GGA-PBEsol predicts that tetragonal Eu2O2Te (space group I4/mmm) has a theoretical Eg (Hubbard-I, 4f bands excluded) of 1.1 eV.